uncovered (110) face of tungsten, C atom (bonded to 3 H and Si; one of 5 alike) of intact adsorbed SiMe3(NHSiMe3), adsorbed at a surface density of 0.88 × 10¹⁴ per cm²
functional: PBEsol ΔSCF on r²SCAN+rVV10 geometries
remark: not checked against measurements; at best metastable, as a reacted form is lower; the hole is probably overscreened in this small cell; a charge-transfer final state, so the main line may lie higher
core-level C 1s binding-energy shift (relative to C bonded to 3 H and Si in gaseous SiMe3(NHSiMe3), after adding the adsorbate-free surface's work function): 0.26 eV